Computed values

When Mg<sub>3</sub>AsCl<sub>3</sub> [Pm, #6] is calculated with r²SCAN, the average Mg-site bond length (4 nearest neighbors) is 2.483 Å.
We ran PBEsol on Mg<sub>2</sub>Ba [C2/c, #15] and found that its average Mg-site bond length (4 nearest neighbors) is 3.114 Å.
When SnMg<sub>2</sub>O<sub>4</sub> [C2/m, #12] is calculated with r²SCAN, the average Mg-site bond length (4 nearest neighbors) is 1.994 Å.
When Mg<sub>6</sub>SSe<sub>2</sub>Te<sub>3</sub> [Pm, #6] is calculated with PBEsol, the average Mg-site bond length (4 nearest neighbors) is 2.661 Å.
When Mg4HgS4Te [Cm] is calculated with r²SCAN, the average Mg-site bond length (4 nearest neighbors) is 2.504 Å.
We ran PBEsol on Cd4Mg6TeS3Se6 [Pm] and found that its average Mg-site bond length (4 nearest neighbors) is 2.569 Å.
We ran r²SCAN on Mg2Si2SbPAs2 [C2] and found that its average Mg-site bond length (4 nearest neighbors) is 2.651 Å.
When Hg<sub>2</sub>MgS<sub>3</sub> [Cc, #9] is calculated with r²SCAN, the average Mg-site bond length (4 nearest neighbors) is 2.447 Å.
We ran r²SCAN on Hg<sub>2</sub>Mg<sub>4</sub>SeTe<sub>5</sub> [Cm, #8] and found that its average Mg-site bond length (4 nearest neighbors) is 2.763 Å.
We ran r²SCAN on Sn<sub>2</sub>Mg<sub>2</sub>P<sub>3</sub>Sb [C2, #5] and found that its average Mg-site bond length (4 nearest neighbors) is 2.614 Å.
We ran r²SCAN on Mg<sub>5</sub>S<sub>3</sub>Se<sub>2</sub> [Cm, #8] and found that its average Mg-site bond length (4 nearest neighbors) is 2.498 Å.
We ran r²SCAN on MgPbHg6Se8 [Pm] and found that its average Mg-site bond length (4 nearest neighbors) is 2.604 Å.
When MgSn<sub>2</sub>O<sub>3</sub> [P2<sub>1</sub>/m, #11] is calculated with r2SCAN+rVV10, the average Mg-site bond length (4 nearest neighbors) is 1.983 Å.
When Zn<sub>2</sub>Mg<sub>2</sub>TeS<sub>3</sub> [Cm, #8] is calculated with HSE06, the average Mg-site bond length (4 nearest neighbors) is 2.503 Å.
We ran r²SCAN on MgAg<sub>2</sub>GeSe<sub>3</sub>Te [Cm, #8] and found that its average Mg-site bond length (4 nearest neighbors) is 2.668 Å.
We ran HSE06 on MgAgCuSiSe<sub>2</sub>Te<sub>2</sub> [C2, #5] and found that its average Mg-site bond length (4 nearest neighbors) is 2.729 Å.